DFT results

Compound & Case & Functional & Remark & Result \\
\hline
wurtzite AlN co-doped with Zn (25% of cation sites) and Hf (25% of cation sites) & stress-free, Al$_{24}$Zn$_{12}$Hf$_{12}$N$_{48}$ SQS supercell, one configuration & r2SCAN+rVV10 & - & mean net Bader charge of Al 2.50 e; mean net Bader charge of Zn 1.09 e; mean net Bader charge of Hf 2.33 e; mean net Bader charge of N -2.10 e \\
Al-doped tetragonal (P42/nmc) Hf$_{0.75}$Zr$_{0.25}$O$_{2}$ with Al on 12.5% of cation sites and compensating vacancies on 3.12% of O sites & stress-free, Hf$_{21}$Zr$_{7}$Al$_{4}$O$_{62}$ SQS supercell, one configuration & r2SCAN+rVV10 & the tetragonal cell is distorted, and is tetragonal only on average & mean net Bader charge of Al 2.59 e; mean net Bader charge of Hf 2.72 e; mean net Bader charge of Zr 2.69 e; mean net Bader charge of O -1.39 e \\